Computed values

r2SCAN+rVV10 run on hexamethyldisiloxane adsorbed on α-cristobalite SiO2(101) with 4.9 single silanols per nm², coverage 0.61 per nm², intact finished: d_min(H···O) for O-H···O hydrogen bonds donated by the surface = 1.75 Å, largest change in Si-O bond length on adsorption = 0.031 Å, largest change in Si-C bond length on adsorption = -0.011 Å